Calculated properties

| crystal | space group | theory | remark | formation enthalpy [eV per atom] |
|---|---|---|---|---|
| Cd5SSe4 | I-4 | DFT-r2SCAN | - | -0.77 |
| Ti2NbRu3 | P4/mmm | optB88-vdW | doubtful: it includes the strain energy of another functional's geometry | -0.59 |
| ordered LaCuAs0.25P0.75 | No. 44 | DFT-r2SCAN | - | -1.12 |
| CoCrP2 | No. 11 | MS-B86bl | doubtful: it includes the strain energy of another functional's geometry | -0.48 |
| La4RuCu2Au | No. 25 | PET-OMAD-S (machine-learned potential) | - | -0.38 |
| TaMoB | Cmcm | DFT-r2SCAN | - | -0.60 |
| BaIn2Te4 | No. 125 | DFT-r2SCAN | - | -0.98 |
| Mo8Cr | No. 139 | r2SCAN+rVV10 | - | 0.06 |
| Sr2NiSi3 | No. 189 | SevenNet-l3i5 (machine-learned potential) | - | -0.47 |
| Ni2SnSb | Pbcm | PET-OMat-S (machine-learned potential) | - | -0.27 |
| BaLaSi2 | No. 63 | DFT-r2SCAN | - | -0.67 |
| Y2C | No. 164 | MS-B86bl | doubtful: it includes the strain energy of another functional's geometry | -0.35 |
| Ba4PdRh7Cd4 | Cm | DFT-PBEsol | - | -0.12 |
| Ti9Zn3C2N | No. 164 | DFT-PBEsol | - | -0.70 |
| Ni8N | No. 225 | r2SCAN+rVV10 | - | 0.06 |
| Sc10Ag8TlCd | No. 139 | DFT-r2SCAN | - | -0.30 |